Calculated properties

When a two-dimensional (2D) nanosheet of CrSiTe3 is calculated with GGA-PBE, the largest spin moment on one atom is 2.996 μB.

We ran PET-MAD-S 1.6 (machine-learned potential) on GeSi3C3Sn (space group Pmm2) and found that its formation energy is 0.2 eV per atom.